| Compound | Theory | Remark | Energy of adsorption from the free atom (negative for stable adsorption) [eV] |
|---|---|---|---|
| Pt adatom on Au(111) | RPBE | the same calculation in r2SCAN+rVV10 missed its lab check on metal adatoms | -3.318 |
| single Ir adatom on monolayer h-BN under 1.5% of biaxial tension | HSE06+D3(BJ)//r2SCAN+rVV10 | the same calculation in r2SCAN+rVV10 missed its lab check on metal adatoms; functionals disagree on its spin | -0.860 |